Calculated properties

crystal	symmetry	system	method	result
TaWSSe3	P3m1	Nb substituting for Ta, 1 in 4	r2SCAN+D3(BJ)-ATM	near-Fermi-level density of states (DOS, window half-width ≈ 0.4 eV) 0.363 states/eV per atom
BeTeO4	I-4	Au substituting for Be, 1 in 5	r2SCAN meta-GGA	total spin magnetic moment of the cell 0.999 μB; largest atomic spin magnetic moment 0.518 μB